First-principles data

| formula | space group | theory | average volume per atom [Å3/atom] |
|---|---|---|---|
| trigonal Bi2Br3Cl3 | #149 | r²SCAN+rVV10 | 33.0 |